DFT results

With HSE06, we obtain for SnO2 [C2/m] a lattice constant a of 12.98 Å, a lattice constant b of 3.960 Å, a lattice constant c of 6.799 Å, a density of 5.987 g/cm³, a mean distance to the nearest neighbour of 1.982 Å and a β of the conventional cell of 107.0 °. When SnO2 (cassiterite, P42/mnm) is measured, the density is 7 g/cm³ (synthetic).
With r2SCAN, we obtain for CuAuSn [I4/mmm] (+3% uniaxial strain along [110]) a lattice constant a of 4.168 Å, a lattice constant c of 12.63 Å, a density of 11.49 g/cm³, a mean distance to the nearest neighbour of 2.683 Å, a shortest distance from Au to its first shell of neighbours of 2.654 Å and a longest distance from Au to its first shell of neighbours of 3.015 Å.